{"formula": "bare bixbyite In2O3(111)", "case": "surface In atom (bonded to 5 O, and to Cl of the adsorbate; 0.8 Å below the adsorbate-free surface's top heavy atom; one of 2 alike) beside reacted SiCl4 (split into Cl3Si (on O) and Cl (on In)), coverage 0.56 per nm²", "xc": "r²SCAN ΔSCF on r²SCAN+rVV10 geometries", "remark": "its lab check passed, but had no case like this; other products may be lower", "ΔBE(In 3d5/2) vs. the substrate peak [eV]": -0.03, "In 3d5/2 CLS in the initial-state approximation, relative to the substrate peak [eV]": -0.14, "final-state term of ΔE_B(In 3d5/2) relative to the substrate peak [eV]": 0.11}